First-principles data

With HSE06 on r2SCAN geometries, we obtain for an O atom (bonded to 1 Ga and 2 Zn; 3.32 Å from the defect) at interstitial H (charge -1; as H on metal; nearest metals Zn at 1.6 Å, Zn at 1.8 Å, In at 2.7 Å, Zn at 3.2 Å and Zn at 3.6 Å) in amorphous InGaZnO<sub>4</sub> generated with a cooling rate of 270 K/ps (remark: such values missed their lab check; a learned potential made the glass; the structure isn't a minimum in HSE06; usually not the lowest form at this charge) a ¹⁷O QCC (C_Q) of 5.13 MHz. Calculations on a 4-layer stack of InSe in AbbA BccB CbbC AccA stacking (site order: bottom to top, uppercase = anion) with rev-vdW-DF2 (remark: not checked against measurements) yield an interlayer distance between the facing atomic planes of layers 1 and 2 from the bottom of 3.004 Å, an interlayer distance between the facing atomic planes of layers 2 and 3 from the bottom of 3.073 Å and an interlayer distance between the facing atomic planes of layers 3 and 4 from the bottom of 3.004 Å. With LDA, we obtain for a stack of two identically oriented BN monolayers gliding from the Ab Bc to the Ab Ca arrangement (biaxially strained by -4%, stacking written from the bottom layer up, anion sites capitalized) (remark: not checked against measurements) a shear domain wall energy γ<sub>DW</sub> from the Frenkel-Kontorova model of 0.710 eV/nm, a Frenkel-Kontorova tensile soliton energy of 1.241 eV/nm and a tensile domain wall width (Frenkel-Kontorova model) of 12.10 nm. With PBEsol ΔSCF on r2SCAN+rVV10 geometries, we obtain for an O atom (bonded to C) of intact adsorbed CO2 on Ru(0001) slab with an ordered (2×2) overlayer of O adatoms in threefold hcp positions (¼ monolayer) (surface coverage 0.99 nm⁻²) (remark: not checked against measurements) a chemical shift of the oxygen 1s binding energy relative to oxygen bonded to carbon in CO<sub>2</sub> vapour, corrected by adding the work function of the adsorbate-free surface of -2.17 eV.